{"formula": "Cs2Na2LiBr5", "sg": "C2/m", "xc": "r2SCAN", "remark": "doubtful: the cell and its end members may not have kept one structure", "energy of mixing from Cs2Li3Br5 and Cs2Na3Br5 in the C2/m structure [meV/atom]": 35.64}